Calculated properties

formula; symmetry; case; theory; remark; result
TaWB2 (tantalum tungsten boride); Pmmn; (0 0 1) surface; PET-MAD, on structures that it relaxed and DFT didn't; on the first side of (001), nearest to B; dissociative adsorption barrier of gas-phase N2 (MLIP, on MLIP-relaxed structures) 0.62 eV
CaRh2ZnP (calcium rhodium zinc phosphide); P4/nmm; (0 0 1) surface; PET-MAD, on structures that it relaxed and DFT didn't; on the Ca side of (001), next to Ca and Rh; "dissociative adsorption barrier of gas-phase N2 (MLIP, on MLIP-relaxed structures) 1.37 eV; N2 dissociation barrier from the adsorbed state, with energies and relaxed structures from a machine-learned interatomic potential 1.90 eV; transition-state energy for N2 dissociation (MLIP energies and geometries) 1.37 eV; dissociative adsorption energy of N2 with fragments on neighboring sites, relaxed and evaluated with a machine-learned potential 0.28 eV"
CeIr3B; Cm; (001) surface; PET-MAD, on structures that it relaxed and DFT didn't; on the CeIr2 side of (001), next to Ce and Ir; "dissociative adsorption barrier of gas-phase N2 (MLIP, on MLIP-relaxed structures) 0.58 eV; N2 dissociation barrier from the adsorbed state, with energies and relaxed structures from a machine-learned interatomic potential 1.90 eV; transition-state energy for N2 dissociation (MLIP energies and geometries) 0.58 eV; dissociative adsorption energy of N2 with fragments on neighboring sites, relaxed and evaluated with a machine-learned potential 0.39 eV"